Simulation summary

P21/c monoclinic phase of ZrO2 with Ga dopants on 6.25% of cation sites and Ta co-dopants on 6.25%, stress-free, one quasi-random Zr28Ga2Ta2O64 cell by r²SCAN+rVV10 (remark: not checked against measurements) → shortest axis of the pseudocubic unit cell 5.110 Å, intermediate pseudo-cubic cell parameter 5.177 Å, longest pseudocubic axis 5.308 Å
monoclinic (P21/c) Hf0.5Zr0.5O2 with Sn on 6.25% of the cation sites, clamped to the polar phase's (001) plane at -2% biaxial strain, in its own lowest orientation, one quasi-random Hf15Zr15Sn2O64 cell by r²SCAN+rVV10 (remark: not checked against measurements) → shortest axis of the pseudocubic unit cell 4.936 Å, intermediate pseudo-cubic cell parameter 5.150 Å, longest pseudocubic axis 5.348 Å
P21/c monoclinic phase of HfO2 with Al dopants on 12.5% of cation sites and Nb co-dopants on 12.5%, stress-free, one quasi-random Hf24Al4Nb4O64 cell by r²SCAN+rVV10 (remark: not checked against measurements) → shortest axis of the pseudocubic unit cell 5.036 Å, intermediate pseudo-cubic cell parameter 5.065 Å, longest pseudocubic axis 5.276 Å
Nd-doped tetragonal (P42/nmc) ZrO2 with Nd on 6.25% of cation sites and compensating vacancies on 1.56% of O sites, stress-free, one quasi-random Zr30Nd2O63 cell by hybrid DFT (HSE06) (remark: not checked against measurements) → shortest axis of the pseudocubic unit cell 5.108 Å, intermediate pseudo-cubic cell parameter 5.117 Å, longest pseudocubic axis 5.203 Å
P21/c ZrO2 with 6.25% of the cations replaced by Sc, charge-balanced by O vacancies at 1.56% site concentration, clamped to the polar phase's (111) plane at 0% biaxial strain, in its own lowest orientation, one quasi-random Zr30Sc2O63 cell by DFT (r2SCAN) (remark: not checked against measurements; the monoclinic phase is strongly distorted) → shortest axis of the pseudocubic unit cell 5.104 Å, intermediate pseudo-cubic cell parameter 5.202 Å, longest pseudocubic axis 5.418 Å
12.5 cat.% La + 6.25 cat.% Ce co-doped tetragonal HfO2 (P42/nmc) with compensating O vacancies on 3.12% of O sites, stress-free, one quasi-random Hf26La4Ce2O62 cell by DFT (PBEsol) (remark: not checked against measurements; the tetragonal cell is distorted, and is tetragonal only on average) → shortest axis of the pseudocubic unit cell 5.125 Å, intermediate pseudo-cubic cell parameter 5.162 Å, longest pseudocubic axis 5.248 Å
P21/c Hf0.5Zr0.5O2 with 6.25% of the cations replaced by Yb, charge-balanced by O vacancies at 1.56% site concentration, stress-free, one quasi-random Hf15Zr15Yb2O63 cell by hybrid DFT (HSE06) (remark: not checked against measurements) → shortest axis of the pseudocubic unit cell 5.159 Å, intermediate pseudo-cubic cell parameter 5.190 Å, longest pseudocubic axis 5.325 Å
Sr-doped tetragonal (P42/nmc) Hf0.5Zr0.5O2 with Sr on 3.12% of cation sites and compensating vacancies on 1.56% of O sites, clamped to the polar phase's (001) plane at -1% biaxial strain, in its own lowest orientation, one quasi-random Zr16Hf15SrO63 cell by DFT (PBEsol) (remark: not checked against measurements) → shortest axis of the pseudocubic unit cell 4.990 Å, intermediate pseudo-cubic cell parameter 5.098 Å, longest pseudocubic axis 5.200 Å
antipolar orthorhombic (Pbca) ZrO2 doped with 12.5 cat.% La, charge-compensated by oxygen vacancies on 3.12% of the O sites, stress-free, one quasi-random Zr28La4O62 cell by DFT (r2SCAN) (remark: not checked against measurements) → shortest axis of the pseudocubic unit cell 5.147 Å, intermediate pseudo-cubic cell parameter 5.203 Å, longest pseudocubic axis 5.272 Å
(Sr, Mo)-codoped t-ZrO2 (P42/nmc) with dopants on 6.25% and 6.25% of cation sites, respectively, stress-free, one quasi-random Zr28Sr2Mo2O64 cell by r²SCAN+rVV10 (remark: not checked against measurements) → shortest axis of the pseudocubic unit cell 5.111 Å, intermediate pseudo-cubic cell parameter 5.145 Å, longest pseudocubic axis 5.220 Å
tetragonal (P42/nmc) HfO2 with Gd on 6.25% of the cation sites, Si on 3.12% of the cation sites and compensating vacancies on 1.56% of the O sites, stress-free, one quasi-random Hf29Gd2SiO63 cell by r²SCAN+rVV10 (remark: not checked against measurements; the tetragonal cell is distorted, and is tetragonal only on average; the atoms moved further after the cell was relaxed, which leaves some stress) → shortest axis of the pseudocubic unit cell 5.075 Å, intermediate pseudo-cubic cell parameter 5.075 Å, longest pseudocubic axis 5.148 Å
vacancy-compensated Gd-doped Pca2₁ Hf0.5Zr0.5O2, Gd on 6.25% of cation sites and vacancies on 1.56% of O sites, clamped to the polar phase's (111) plane at -2% biaxial strain, in its own lowest orientation, one quasi-random Hf15Zr15Gd2O63 cell by DFT-LDA (remark: not checked against measurements) → shortest axis of the pseudocubic unit cell 4.993 Å, intermediate pseudo-cubic cell parameter 5.019 Å, longest pseudocubic axis 5.163 Å
P21/c Hf0.5Zr0.5O2 with 6.25% of the cations replaced by Sm, charge-balanced by O vacancies at 1.56% site concentration, stress-free, one quasi-random Hf15Zr15Sm2O63 cell by r²SCAN+rVV10 (remark: not checked against measurements) → shortest axis of the pseudocubic unit cell 5.159 Å, intermediate pseudo-cubic cell parameter 5.214 Å, longest pseudocubic axis 5.321 Å
Ba-doped tetragonal (P42/nmc) HfO2 with Ba on 6.25% of cation sites and compensating vacancies on 3.12% of O sites, clamped to the polar phase's (001) plane at 0% biaxial strain, in its own lowest orientation, one quasi-random Hf30Ba2O62 cell by DFT (PBEsol) (remark: not checked against measurements; the tetragonal cell is distorted, and is tetragonal only on average) → shortest axis of the pseudocubic unit cell 5.016 Å, intermediate pseudo-cubic cell parameter 5.104 Å, longest pseudocubic axis 5.273 Å
P21/c ZrO2 with 12.5% of the cations replaced by In, charge-balanced by O vacancies at 3.12% site concentration, stress-free, one quasi-random Zr28In4O62 cell by DFT-LDA (remark: not checked against measurements) → shortest axis of the pseudocubic unit cell 5.121 Å, intermediate pseudo-cubic cell parameter 5.161 Å, longest pseudocubic axis 5.276 Å
monoclinic P21/c ZrO2 doped with 6.25% Ti on the cation sites, clamped to the polar phase's (111) plane at +1% biaxial strain, in its own lowest orientation, one quasi-random Zr30Ti2O64 cell by DFT (PBEsol) (remark: not checked against measurements) → shortest axis of the pseudocubic unit cell 4.918 Å, intermediate pseudo-cubic cell parameter 5.080 Å, longest pseudocubic axis 5.292 Å
tetragonal (P42/nmc) phase of ZrO2 with cation-site Nb on 12.5% of cation sites and anion-site N on 6.25% of anion sites, stress-free, one quasi-random Zr28Nb4O60N4 cell by r²SCAN+rVV10 (remark: not checked against measurements) → shortest axis of the pseudocubic unit cell 5.076 Å, intermediate pseudo-cubic cell parameter 5.080 Å, longest pseudocubic axis 5.218 Å
La:Hf0.5Zr0.5O2, monoclinic P21/c, with La on 6.25% of cation sites, compensating V_O on 1.56% and uncompensated V_O on 1.56% of O sites, stress-free, one quasi-random Hf15Zr15La2O62 cell by DFT (PBEsol) (remark: not checked against measurements) → shortest axis of the pseudocubic unit cell 5.122 Å, intermediate pseudo-cubic cell parameter 5.226 Å, longest pseudocubic axis 5.291 Å
yttrium and germanium co-doped monoclinic ZrO2 (P21/c) on 6.25% and 3.12% of cation sites respectively, with 1.56% of O sites vacant for charge compensation, stress-free, one quasi-random Zr29Y2GeO63 cell by DFT-LDA (remark: not checked against measurements) → shortest axis of the pseudocubic unit cell 5.116 Å, intermediate pseudo-cubic cell parameter 5.181 Å, longest pseudocubic axis 5.259 Å
monoclinic (P21/c) ZrO2 with Mg on 6.25% of the cation sites and compensating vacancies on 3.12% of the O sites, clamped to the polar phase's (111) plane at +2% biaxial strain, in its own lowest orientation, one quasi-random Zr30Mg2O62 cell by DFT (r2SCAN) (remark: not checked against measurements) → shortest axis of the pseudocubic unit cell 4.998 Å, intermediate pseudo-cubic cell parameter 5.172 Å, longest pseudocubic axis 5.319 Å
monoclinic P21/c ZrO2 doped with 12.5% Te on the cation sites, stress-free, one quasi-random Zr28Te4O64 cell by r²SCAN+rVV10 (remark: not checked against measurements) → shortest axis of the pseudocubic unit cell 5.178 Å, intermediate pseudo-cubic cell parameter 5.222 Å, longest pseudocubic axis 5.377 Å
P21/c monoclinic phase of ZrO2 with La dopants on 6.25% of cation sites and Nb co-dopants on 6.25%, clamped to the polar phase's (001) plane at 0% biaxial strain, in its own lowest orientation, one quasi-random Zr28La2Nb2O64 cell by DFT (r2SCAN) (remark: not checked against measurements) → shortest axis of the pseudocubic unit cell 5.108 Å, intermediate pseudo-cubic cell parameter 5.312 Å, longest pseudocubic axis 5.332 Å
monoclinic (P21/c) ZrO2 with In on 3.12% of the cation sites and Nb on 3.12% of the cation sites, stress-free, one quasi-random Zr30InNbO64 cell by hybrid DFT (HSE06) (remark: not checked against measurements) → shortest axis of the pseudocubic unit cell 5.146 Å, intermediate pseudo-cubic cell parameter 5.192 Å, longest pseudocubic axis 5.324 Å
Gd/Ge co-doped Hf0.5Zr0.5O2 (12.5/6.25 cat.%, antipolar o-phase, Pbca) with 3.12% of its O sites vacant for charge balance, stress-free, one quasi-random Hf13Zr13Gd4Ge2O62 cell by DFT (PBEsol) (remark: not checked against measurements) → shortest axis of the pseudocubic unit cell 5.049 Å, intermediate pseudo-cubic cell parameter 5.113 Å, longest pseudocubic axis 5.241 Å